Calculated properties

We ran r²SCAN+U+rVV10 on TlCu2MoCl8 (P-1) and found that its hull distance is 86 meV atom⁻¹, its mass density is 3.97 g/cm^3 and its energy of formation including the spin-orbit interaction is -0.902 eV per atom.

We ran r²SCAN+rVV10 on SrCd3Cl8 (R-3m) and found that its energy offset between the first and second valence bands is 0.00 eV.

We ran DFT-r2SCAN on cobalt iridium antimonide (Co2IrSb6) (P-31m) and found that its K_0 is 105 GPa.

We ran DFT-r2SCAN on intermetallic Y3PdGa5 (P-62m) and found that its average Bader volume per Y atom is 16.0 Å³, its average Bader volume per Pd atom is 22.3 Å³ and its average Bader volume per Ga atom is 21.4 Å³.

When RbPdSe (C2/m) is calculated with r²SCAN+rVV10, the per-atom electron population of the occupied Rb(4p) states is 6.0, the E_F-referenced center of mass of the occupied Rb 4p partial DOS is -11.74 eV, the per-atom electron population of the occupied Pd(4d) states is 9.3, the E_F-referenced center of mass of the occupied Pd 4d partial DOS is -2.61 eV, the per-atom electron population of the occupied Se(4p) states is 4.8 and the E_F-referenced center of mass of the occupied Se 4p partial DOS is -3.13 eV.

We ran DFT-r2SCAN on EuY4S5 (R-3m) and found that its shortest Y–S bond length is 2.76 Å and its shortest Eu–S bond length is 2.88 Å.

We ran DFT-r2SCAN on intermetallic HoGa (Cmcm) and found that its E_form is -0.75 eV per atom.

We ran DFT-r2SCAN on Co3S4 (C2/m) and found that its average net Bader charge per Co atom is 0.64 e and its average net Bader charge per S atom is -0.48 e.